defect chalcopyrite HgGa2Te4: theory against experiment

Lattice constant a. In the lab it is 6.025 Å (tetragonal defect chalcopyrite type) and 6.005 Å (tetragonal defect chalcopyrite type). Calculations give 6.208 Å with DFT (r2SCAN) and 6.095 Å with DFT (PBEsol).

Density. Experiment gives 6.42 g/cm³ (direct experimental density, not x-ray) and 6.481 g/cm³ (tetragonal defect chalcopyrite type, X-ray density). Calculations give 6.17 g/cm³ with DFT (r2SCAN), 6.2 g/cm³ with r2SCANh, 6.44 g/cm³ with DFT (PBEsol), 6.16 g/cm³ with hybrid DFT (HSE06), 6.64 g/cm³ with HSE06+D3, 6.34 g/cm³ with r2SCAN+rVV10 and 6.45 g/cm³ with HSEsol.

Lattice constant c. Experiment gives 12.01 Å (tetragonal defect chalcopyrite type) and 12.037 Å (tetragonal defect chalcopyrite type). Calculations give 11.88 Å with DFT (r2SCAN) and 11.8 Å with DFT (PBEsol).